First-principles data

SevenNet-l3i5 (machine-learned potential) gives tetragonal Sc₂Pt₈Bi (No. 123) a volume of 17.8 Å³ per atom.